Simulation summary

Within PBE, CdZnSe2 in P3m1 is found to have a lowest optical phonon at the zone centre (negative if imaginary) of 41.46 cm⁻¹. NiSi2 in Fm-3m was studied in PBE, where its lattice constant a equals 5.451 Å, its density equals 4.712 g/cm³, its mean distance to the nearest neighbour equals 2.360 Å, its shortest distance from Ni to its first shell of neighbours equals 2.360 Å and its longest distance from Ni to its first shell of neighbours equals 2.360 Å. When it is measured, a = 5.41 Å (C1 (CaF2 type)) and the density is 4.8 g/cm³ (300 K). Within GW (G0W0@PBE), In2GaP3 in Imm2, #44 (shear strain of +3.38% between the [010] and [100] directions) is found to have a calculated band gap of 1.49 eV. rhombohedral graphite (carbon) in R-3m, #166 (+2% (0001) biaxial strain) was studied in r2SCAN+rVV10, where its energy relative to the unstrained cell equals 26.31 meV/atom and its mean in-plane stress, positive in tension equals 23.30 GPa. ordered ZnTe0.75Se0.25 in P-43m, #215 was studied in LDA, where its volume equals 25.6 Å³ per atom. Within r2SCAN+rVV10, a 2D sheet of ordered HfPtSe1.5S2.5 (both in-plane lattice constants changed by +1.5%) is found to have a calculated smallest direct gap of 1.579 eV. Within r2SCAN+D3(BJ), NbPtS2Se2 in P-6m2 is found to have a density of states within about 0.2 eV of the Fermi level of 0.688 states/eV per atom. Within GFN1-xTB (tight binding), ZrSi7C8 in P3m1 is found to have a volume of 12.0 Å³ per atom. Within r²SCAN, Cr4PbO8 in R-3m, #166 is found to have a calculated gap between filled and empty bands at the mesh's k-points, which can be wider than the band gap (0 if under 0.1 eV) of 0.00 eV. Within GFN1-xTB (tight binding), ordered Sn0.125Si0.375Ge0.5 in Amm2, #38 (-1.2% (001) biaxial strain) is found to have a volume of 23.9 Å³ per atom. AsNbSe4 in Cmmm, #65 was studied in PBE, where its volume equals 25.2 Å³ per atom. Within WC, Nb3Ti2Ge3 in P6_3/mcm, #193 is found to have a density of states within about 0.4 eV of the Fermi level of 0.879 states/eV per atom. Within r2SCAN+D3(BJ)-ATM, ordered AlSb0.5As0.5 in P-4m2, #115 is found to have a mean electron effective mass of 0.16 electron masses. Within PBEsol, YTaTe4 in P-6m2, #187 (at 1.5 GPa) is found to have a density of states within about 0.2 eV of the Fermi level of 0.936 states/eV per atom. anti-CdI2-type ditantalum carbide was studied in PBEsol (remark: without LO-TO splitting), where its highest zone-center phonon frequency equals 668 cm⁻¹. Within HSE06, monoclinic caustic soda (+2% (001) biaxial strain) is found to have a calculated smallest direct gap of 4.767 eV. Within MS2, Ru2Ni3Zn in P4/mmm, #123 (remark: doubtful: it includes the strain energy of another functional's geometry) is found to have a formation energy of 0.04 eV per atom. A 2D sheet of titanium(IV) selenide was studied in revPBE (remark: doubtful), where its work function equals 5.34 eV. Within r²SCAN, cinnabar-type mercury(II) telluride is found to have a density of 8.323 g/cm³, a mean distance to the nearest neighbour of 2.716 Å, a lattice constant c of 10.39 Å and a shortest distance from Hg to another atom of 2.716 Å. In the lab, HgTe (zincblende, F-43m) shows a density of 8.07 g/cm³. Within PBE, ordered Hf0.5Zr0.5SnS4 in C2/m, #12 (+0.5% axial strain in the [010] direction) is found to have a calculated smallest direct gap of 0.313 eV. ordered LuIn0.5Ga0.5O3 in P-6m2, #187 was studied in PBEsol (remark: doubtful), where its volume equals 12.8 Å³ per atom. CuAuSn in I4/mmm, #139 (-4.5% (110) biaxial strain) was studied in PBE+D3(BJ), where its density of states within about 0.2 eV of the Fermi level equals 0.336 states/eV per atom. MnPtTe2 in Imm2, #44 (+1.2% (001) biaxial strain) was studied in PBEsol, where its net magnetic moment equals 0.88 μB per atom. Within PBEsol, ScInAl2O6 in P-3m1, #164 is found to have a volume of 10.6 Å³ per atom.